DFT results

r2SCAN meta-GGA predicts that LuScTa2O8 (P2) (-0.75% biaxial strain parallel to (100)) has a m_e* of 1.81 m0.
HLE16 predicts that Al6P4SbAs (C222) has a m_e* of 0.32 m0.
r²SCAN+rVV10 gives MnN2S2 (P-3m1) (remark: doubtful) a m_e* of 0.77 m0.
r2SCAN meta-GGA gives Sr2LaTaO6 (C2/m) a m_e* of 0.80 m0.
r2SCAN meta-GGA gives Cs4Li3AgTi2Te8 (C2) (+2% equibiaxial strain in (001), other strain components zero) a m_e* of 2.05 m0.
r2SCAN meta-GGA predicts that BaMgAg2V2O8 (P-3) has a m_e* of 3.55 m0.
DFT (PBEsol) predicts that CsScH2P2O8 (P21/c) (+4.5% uniaxial strain along [100]) (remark: doubtful: two programs disagree under PBEsol) has a m_e* of 3.29 m0.
WC gives Cs2AgRhF6 (Fm-3m) a m_e* of 0.95 m0.
HSE06 hybrid DFT predicts that BeCdHgSe3 (P3m1) (+1% equibiaxial strain in (0001), other strain components zero) has a m_e* of 0.10 m0.
DFT-LDA predicts that CsCl-type CsBr (Pm-3m) (-1.6% biaxial strain in the (110) plane) has a m_e* of 0.49 m0.
mBJ predicts that Rb2CaMgSb2 (P-4m2) (lattice fixed to that of Rb2CaMgBi2) has a m_e* of 0.24 m0.
GLLB-SC gives a nanosheet of SnS2 a m_e* of 0.40 m0.
When SiO2 (amorphous) is measured, the electron mass is 0.5 m_e (film, tunnelling effective mass, thermally grown thin oxide, Fowler-Nordheim tunnelling). MVS predicts that keatite (SiO2) has a m_e* of 0.54 m0.
r2SCAN meta-GGA predicts that Mg4S2SeTe (I-42m) has a m_e* of 0.29 m0.
DFT-LDA gives ScInAl2O6 (P-3m1) a m_e* of 0.44 m0.
MVS gives PbAgAsS4 (I-4) a m_e* of 1.92 m0.